Calculated properties

1. NiOsTaTe₂ (space group P2₁, #4): r2SCAN+rVV10 crystal density 11.07 g/cm³, E_coh per atom 5.65 eV/atom, DOS at EF 0.547 per eV per atom
2. Ba₂PdPt₂B₂ (space group C2/m, #12): DFT-r2SCAN compression modulus 111 GPa
3. TaNiB (space group Cmcm, #63): DFT-HSE06 calculated bandgap 0.00 eV
4. CsRbAl2Ti2O8 (space group P-4): DFT-r2SCAN crystal density 3.06 g/cm³, energy relative to competing phases 6 meV per atom, E_coh per atom 5.96 eV/atom
5. Ce₄B₂Cl₅ (space group Immm, #71): DFT-r2SCAN atomic volume 25.6 A^3/atom
6. Sc₂NiSi₂ (space group P4/mbm, #127): DFT-r2SCAN formation energy from the elements -0.82 eV/atom
7. huanzalaite (MgWO₄): DFT-r2SCAN crystal density 6.89 g/cm³, E_coh per atom 6.16 eV/atom; vs measured: density = 6.8 g/cm³ (monoclinic)
8. Na₂NiPdF₆ (space group Pc, #7): r2SCAN+U largest site-resolved magnetic moment 1.72 μ_B, magnetization 0.00 T, energy by which FM order is favored over the best competing order -84 meV per magnetic atom